LAK gives intermetallic ZrIr2Pd [P4/mmm] a formation energy of -0.70 eV atom⁻¹.
hybrid DFT (HSE06) predicts that intermetallic Hf4Mo [R-3m] has a formation energy of 0.06 eV atom⁻¹.
hybrid DFT (HSE06) gives intermetallic BeTiIrAl [F-43m] a formation energy of -0.82 eV atom⁻¹.
DFT (LDA) gives magnesium hafnium fluoride (MgHfF6) [P-31c] (remark: doubtful: it includes the strain energy of another functional's geometry) a formation energy of -3.96 eV atom⁻¹.
MS2 gives intermetallic Ti5In2Sn [I4/mmm] (remark: doubtful: it includes the strain energy of another functional's geometry) a formation energy of -0.32 eV atom⁻¹.
MACE-MPA-0 (machine-learned potential) gives calcium iridium gallium oxide (Ca2IrGaO6) [C2/m] a formation energy of -2.07 eV atom⁻¹.
DFT (r2SCAN) gives intermetallic VZnCd2Al3 [C2/m] a formation energy of 0.00 eV atom⁻¹.
MACE-MPA-0 (machine-learned potential) predicts that Pb2SeTe [Pmn21] (remark: doubtful: it includes the strain energy of another functional's geometry) has a formation energy of -0.48 eV atom⁻¹.
hybrid DFT (HSE06) predicts that GeSiC [Ima2] has a formation energy of 0.62 eV atom⁻¹.
DFT (LDA) predicts that intermetallic FeCuGa2 [P4/mmm] (remark: doubtful: it includes the strain energy of another functional's geometry) has a formation energy of -0.13 eV atom⁻¹.
HSE06+D3(BJ) predicts that NbMo3S2Se6 [P3m1] (remark: doubtful: it includes the strain energy of another functional's geometry) has a formation energy of -0.84 eV atom⁻¹.
DFT (PBEsol) gives Mg2NiCu3 [R-3m] a formation energy of -0.16 eV atom⁻¹.
DFT (r2SCAN) gives chromium molybdenum phosphide (CrMoP2) [P-6m2] (P-6m2-type order, 19% pairs of dissimilar atoms) a formation energy of -0.52 eV atom⁻¹.
MACE-MPA-0 (machine-learned potential) predicts that ZnB2O4 [I4/m] has a formation energy of -2.14 eV atom⁻¹.
DFT (r2SCAN) gives Y2WMoGe2C [Cm] a formation energy of -0.63 eV atom⁻¹.
hybrid DFT (HSE06) predicts that InB3N2P2 [Pm] (remark: doubtful: it includes the strain energy of another functional's geometry) has a formation energy of -0.15 eV atom⁻¹.
DFT (PBEsol) predicts that PbSnO3 [I4/mcm] has a formation energy of -1.47 eV atom⁻¹.
hybrid DFT (HSE06) predicts that lead metatantalate (PbTa2O6) [P4/mmm] has a formation energy of -2.61 eV atom⁻¹.
PET-OMat-S (machine-learned potential) predicts that PtSeTe [P63mc] (remark: doubtful: it includes the strain energy of another functional's geometry) has a formation energy of -0.06 eV atom⁻¹.
PET-MAD-S 1.6 (machine-learned potential) gives Cd2SnSiAs4 [I-42m] a formation energy of -0.16 eV atom⁻¹.
PET-OMat-S (machine-learned potential) predicts that NiCuIn2 [P-6m2] has a formation energy of 0.14 eV atom⁻¹.
rMS-RPBEl gives Li2UO3 [C2/m] (remark: doubtful: it includes the strain energy of another functional's geometry) a formation energy of -2.27 eV atom⁻¹.
DFT (r2SCAN) predicts that sodium silver titanium telluride (NaAg3TiTe4) [P-43m] has a formation energy of -0.54 eV atom⁻¹.
DFT (r2SCAN) gives hafnium platinum silicide (HfPtSi) [P-62m] a formation energy of -1.12 eV atom⁻¹.
vdW-DF-cx gives tantalum platinum silicide (TaPtSi) [Cmcm] a formation energy of -0.54 eV atom⁻¹.
DFT (r2SCAN) gives FeIrNiGa [F-43m] a formation energy of -0.29 eV atom⁻¹.
DFT (LDA) predicts that Ni3Au3Sn2 [Pm] (remark: doubtful: it includes the strain energy of another functional's geometry) has a formation energy of -0.06 eV atom⁻¹.
DFT (r2SCAN) gives Ga5B3N7As [P3m1] (remark: doubtful: it includes the strain energy of another functional's geometry) a formation energy of -0.40 eV atom⁻¹.
optB88-vdW predicts that intermetallic Au4CuIn5 [P3m1] (remark: doubtful: it includes the strain energy of another functional's geometry) has a formation energy of 0.07 eV atom⁻¹.
SOGGA11 gives PbFBr [Cmcm] (unrelaxed symmetry: Cmcm) (remark: doubtful: it includes the strain energy of another functional's geometry) a formation energy of -1.39 eV atom⁻¹.
rMS-RPBEl gives platinum palladium selenide (Pt3PdSe8) [R-3m] (remark: doubtful: it includes the strain energy of another functional's geometry) a formation energy of -0.29 eV atom⁻¹.
SevenNet-0 (machine-learned potential) gives zirconium tungsten rhenium sulfide (Zr2WReS8) [Pmm2] (remark: doubtful: it includes the strain energy of another functional's geometry) a formation energy of -0.91 eV atom⁻¹.